Simulation summary

According to rev-vdW-DF2, HO$_2$Sc [Cmc2$_1$, No. 36] (remark: without LO-TO splitting) has a top zone-centre optical mode of 3085 cm-1.
According to r2SCAN, O$_3$RuTi [R3c, No. 161] (at 10 GPa) has a unit-cell edge length a of 4.785 Å, a lattice parameter c of 14.94 Å, a D$_{calc}$ of 6.622 g cm⁻³, a mean NN distance of 1.945 Å, a shortest bond length from Ti to its first coordination sphere of 1.926 Å and a longest center-to-vertex distance in the Ti coordination polyhedron of 2.080 Å.